crystal; symmetry; case; functional; remark; result
amorphous In-Ga-Zn oxide (In:Ga:Zn = 3:2:1); -; "In atom (bonded to 5 O; 3.90 Å from the defect) at an O vacancy holding two H (charge +2; as one H on metal and a hydroxyl; the missing O was bonded to 3 In and 1 Ga; nearest metals In at 2.1 Å, In at 2.2 Å, Ga at 2.4 Å, In at 2.4 Å and Ga at 3.7 Å)"; LAK on r²SCAN geometries; "such values missed their lab check, which had only other elements; a learned potential made the glass"; ¹¹⁵In nuclear quadrupole coupling constant (C_Q) -85 MHz
VSi2; P6222; C40 structure, in tension along [0001], other stresses relaxed; r2SCAN; run without spin, though a magnetic state lies lower at the highest stress; "lateral strain normal to both the tensile axis and [2-1-10] at 15% elongation -1.9 %; lateral strain normal to both the tensile axis and [2-1-10] at 17.5% elongation -2.1 %; lateral strain normal to both the tensile axis and [2-1-10] at 20% elongation -2.4 %; lateral strain normal to both the tensile axis and [2-1-10] at 22.5% elongation -2.6 %; lateral strain normal to both the tensile axis and [2-1-10] at 25% elongation -2.9 %"
wurtzite AlN; P63mc; Mg on Al's site next to S on N's site, charge +1, spin 1/2, about Cs symmetry, nucleus: Al with 4 N at 1.86 to 1.96 Å, 1.96 Å from the atom with the most spin; HSE06; the isotropic part lacks core polarization; "smallest-magnitude principal value of the ²⁷Al hyperfine tensor -20.8 MHz; intermediate-magnitude principal value of the ²⁷Al hyperfine tensor -28.5 MHz; aluminum-27 A-tensor principal value with the largest magnitude -28.7 MHz"
cubic silicon; Fd-3m; substitutional Co on the Si site at a perfect 60° dislocation, Burgers vector 1/2⟨110⟩, line along ⟨110⟩, glide plane (111), core structure: glide set, with a 5/7 ring and its core atoms paired along the line, one defect per 15.4 Å of line; HSE06 on r²SCAN geometries; not checked against measurements; "lowest-formation-energy charge state in the dislocation core, EF at midgap 0.00 e; ground-state charge of the defect in bulk material away from the dislocation, EF at the middle of the band gap -1 e; ε(+1/0) − E_VBM in the bulk 0.19 eV; ε(0/-1) − E_VBM in the bulk 0.50 eV; ε(-1/-2) − E_VBM in the bulk 0.93 eV"
CH2F2(ads) on Rh(100); -; -; rev-vdW-DF2; this method missed its lab check; "surface binding energy of the adsorbate, Eb (negative if bound) -0.22 eV; formation energy (gas-phase references: HF, CH4, H2) 1.48 eV"
monoclinic zirconia; -; nitrogen at an interstitial site, net spin 0 μB at charge +1 and 1 μB at charge 0, in a metastable form at charge +1; HISS; "a lower electronic state was found; one charge is never the lowest (negative U); the host also self-traps holes; such values missed their lab check"; classical (Franck-Condon) emission energy for radiative hole capture at charge 0 0.64 eV
the reaction SiCl2CH3* → SiClCH3* + Cl* on Si/Ti-terminated Ti5Si3(0001); -; -; harmonic transition-state theory on rev-vdW-DF2; "this method missed its lab check on barriers; the program warned about an electronic state; no saddle was found on the path"; "lg(k_fwd/s⁻¹) at 200 °C 7.2; lg(k_fwd/s⁻¹) at 300 °C 8.5; lg(k_fwd/s⁻¹) at 400 °C 9.4; log10(k_rev/s⁻¹) at 300 °C, per site at unit coverages -1.8"
a-InZnO (In:Zn = 5:1); -; O atom (neighbours In at 2.10 Å (which has 6 O), In at 2.15 Å (5 O), In at 2.15 Å (6 O), In at 2.34 Å (6 O)), defect-free, quenched sample 4, 1 eV broadening, energy scale calibrated to ZnO's measured peak; r²SCAN with a full core hole; "such values missed their lab check; a learned potential made the glass"; "X-ray absorption onset E_onset at the O K edge (0.25 Mb criterion) 531.85 eV; intensity-weighted mean energy of the O K-edge absorption (528–548 eV) 538.17 eV; location of the 1st of 3 maxima in the O K-edge absorption cross-section 534.2 eV; O K-edge absorption peak energy (2nd of 3 peaks) 538.5 eV; O K-edge photoabsorption peak location (no. 3 of 3) 540.3 eV"
hydroxylated α-Al2O3(0001) surface with 15.3 bridging OH groups per nm²; -; "band of the skeletal bend at CH bonded to two C and Ru (mixed with the antisymmetric Ru-C stretch of CH bonded to two C and Ru; 2 modes per cell) at the reacting site after the step O-H* + RuCp2 → O-Ru(C5H5)* + CpH, 1.4 nm² cell"; r²SCAN+rVV10; "such values missed their lab check in r2SCAN+rVV10; the product may have lower forms"; "intensity-weighted mean harmonic frequency 579 cm^-1; harmonic wavenumber after deuteration (H → D) 512 cm^-1"
o-hafnium oxide; Pca21; defect pair of yttrium at the hafnium position and aluminum at the hafnium position, charge -1, spin 1/2, about C1 symmetry, nucleus: Y with 7 O at 2.13 to 2.56 Å, part of the defect, 2.56 Å from the atom with the most spin; DD-PBE0 on HSE06 geometries; "this charge is never the stable one; the electron may be partly the host's own"; Voronoi spin population of the atom 0.002 electrons
β-gallium oxide; C2/m; defect pair of germanium at the gallium position and iron at the gallium position, charge +1, spin 5/2, on the Ga site with 4 O at a mean 1.84 Å and the Ga site with 6 O at a mean 2.00 Å, about C1 symmetry, nucleus: Fe with 6 O at 1.93 to 2.22 Å, part of the defect and with the most spin; PBEsol on HSE06 geometries; "transition-metal guests' couplings missed their lab check; the orbital term is left out, and may be large"; "⁵⁷Fe isotropic HFC constant -16.2 MHz; axial component T of the ⁵⁷Fe hyperfine tensor (A∥ = a_iso + 2T) 0.17 MHz"
clean GaSb(110); -; neutral N atom on Sb's site, 1.58 nm² cell; RPBE//r²SCAN+rVV10; r2SCAN+rVV10 missed its lab check; "segregation energy from the sixth atomic layer to the top atomic layer, negative if favourable -0.54 eV; 6th-to-2nd-layer segregation energy, negative when segregation is favoured -0.46 eV; E_seg(6→3), negative = favourable 0.09 eV; segregation energy from the sixth to the fourth atomic layer, negative if favourable -0.09 eV"
C; Fd-3m; Mo on C's site, neutral, 2 unpaired electrons; PBEsol (partly with r²SCAN force constants) + T-matrix; "not checked against measurements; leaves out scattering by the defect's spin or reorientation; from a small supercell, whose images affect the defect strongly"; lowest resonance frequency in phonon scattering from the phase shifts, including broad resonances 5.1 THz
amorphous GeS2 network; -; one NH3 molecule, at one cell's lowest site, centred 2.55 Å from the nearest atom of the undisturbed glass, closest contact N to Ge 2.00 Å; r²SCAN on r²SCAN+rVV10 geometries; "not checked against measurements; a learned potential made the glass"; energy of solution from the gas phase (negative if energetically favourable) -1.73 eV
Ti/Cu(111) (single adatom, 3% biaxial compression); -; -; PBEsol; not checked against measurements; minimum activation energy for surface diffusion by hopping 0.005 eV
hexagonal tantalum diboride; P6/mmm; vacancy-assisted manganese migration, on Ta's site, paired with a vacancy of Ta; optB86b-vdW on r²SCAN geometries; -; local magnetic moment on Mn in the transition state 1.37 μ_B
P at the C site with added H near the interface between SiO2 and 4H-SiC(11-20); -; 2.1 Å into the 4H-SiC from interface 1; r2SCAN; "one site in one model; not checked against measurements"; "H binding energy at fixed charge state q = 0 (free-atom reference, positive = bound) 2.42 eV; H binding energy at fixed charge state q = -1 (free-atom reference, positive = bound) 0.85 eV; energy gain on capture of a neutral H atom from vacuum (Fermi level at the centre of the 4H-SiC gap, positive if exothermic) 2.42 eV; Eb vs. free H atom (EF = Ec of 4H-SiC, > 0 if bound) 1.76 eV"
reaction Ni(tmeda)Cl2* + O* → Ni(CH3N(CH3)CH2CHN(CH3)CH3)Cl2* + OH* on Ni(111); -; tmeda: tetramethylethylenediamine; r²SCAN+rVV10//rev-vdW-DF2; this method puts whole depositions too far uphill; ΔrE for separately adsorbed species -0.67 eV
gaseous ZnEtBr; -; name: bromo(ethyl)zinc; G0W0@ωB97X-D3(BJ)//ωB97X-D3(BJ); not checked against measurements; "binding energy of occupied level 8, counted from the highest, with levels of like energy grouped 17.5 eV; binding energy of occupied level 9, counted from the highest, with levels of like energy grouped 17.6 eV; binding energy of occupied level 10, counted from the highest, with levels of like energy grouped 20.5 eV; binding energy of occupied level 11, counted from the highest, with levels of like energy grouped 23.6 eV; binding energy of occupied level 12, counted from the highest, with levels of like energy grouped 24.1 eV"
complex of one nitrogen vacancy and 2 hydrogen atoms near the interface of Si3N4 on the polar surfaces of GaN; -; 1.4 Å into the amorphous Si3N4 from interface 2, the N face, (000-1), of GaN against Si3N4; HSE06; "one site in one model; the passivant doesn't stay bonded at the defect; not checked against measurements"; "Eb relative to 2 isolated H atoms (Eb > 0 if bound), EF at the valence band maximum of GaN 9.43 eV; Eb relative to 2 isolated H atoms (Eb > 0 if bound), EF at midgap of GaN 6.22 eV"
Cu self-diffusion along the coincidence interface of Cu(111) with Ta-terminated trigonal Ta2N(0001); -; matched at 13:9 surface cells, rotated by 13.9°, Ta2N strained by -1.2% and -1.2%; r2SCAN; "this method missed its lab check; an idealized interface"; "diffusion barrier of the Cu vacancy along [-101] 1.22 eV; diffusion barrier of the Cu vacancy along [1-21] 1.22 eV; migration energy of the Cu self-interstitial atom (SIA) in the [-101] direction 0.24 eV; migration energy of the Cu self-interstitial atom (SIA) in the [1-21] direction 0.24 eV"
aqueous Si-O scission with HF2⁻ as the etching species (SiF3-OSi(OH)3 cluster for SiO2); -; no further explicit waters, etchant at 1 mol/L, associative path; ωB97M-V/SMD//B3LYP-D4; "this method missed its lab check; with so few waters the barrier may be far off"; "Gibbs free energy of activation ΔG‡ at 25 °C for the greatest climb from the reactants or any previously reached minimum 55.4 kJ mol⁻¹; log10(k_Eyring/s⁻¹) per bond at 25 °C with 1 mol/L etchant 3.1; log10 k_Eyring (second order, per bond, k in L mol⁻¹ s⁻¹, dilute limit, 25 °C) 8.8"
short-circuited capacitor of tetragonal P4mm PbZr0.5Ti0.5O3(001) with TiN(001) electrodes; -; 16 cation planes thick, ending in (Zr,Ti)O2 below and PbO above, ordered alloy, rock-salt TiN strained to fit the film, abrupt single-domain model, polarized away from the top interface, planes counted from the interface that the polarization points away from; r²SCAN+rVV10; "not checked against measurements; the electrode is strained by up to 5.5%"; "average cation Bader charge in cation layer 7 1.40 e; average cation Bader charge in cation layer 8 2.45 e; average cation Bader charge in cation layer 9 1.40 e; average cation Bader charge in cation layer 10 2.45 e; average cation Bader charge in cation layer 11 1.40 e; average cation Bader charge in cation layer 12 2.45 e"
gaseous GeMeI2; -; name: diiodo(methyl)germanium; G0W0@ωB97X-D3(BJ)//ωB97X-D3(BJ); not checked against measurements; "binding energy of occupied level 7, counted from the highest, with levels of like energy grouped 11.3 eV; binding energy of occupied level 8, counted from the highest, with levels of like energy grouped 11.6 eV; binding energy of occupied level 9, counted from the highest, with levels of like energy grouped 11.6 eV; binding energy of occupied level 10, counted from the highest, with levels of like energy grouped 12.0 eV; binding energy of occupied level 11, counted from the highest, with levels of like energy grouped 15.0 eV; binding energy of occupied level 12, counted from the highest, with levels of like energy grouped 15.9 eV"